Computed values

We ran r²SCAN on a Ni₁₂Ga₇GeAs₄(12-1) slab (space group Pm) (non-spin-polarized) and found that its surface energy is 1.4 J/m2. When Li₁₆FeTi₆NbSi₈O₃₉(O₂) (space group Pm) is calculated with r²SCAN, the shear modulus is 61 GPa and the Young's modulus is 154 GPa. We ran r²SCAN on Pd₇In₅ (space group Immm) and found that its density is 10.72 g/cm³, its energy above competing phases is 35 meV/atom, its cohesive energy is 3.94 eV/atom and its states at Fermi level is 0.38 per eV per atom. We ran r2SCAN+U on Y₄Co₃RuO₁₄ (space group R-3m) and found that its shear modulus is 109 GPa and its Young's modulus is 278 GPa.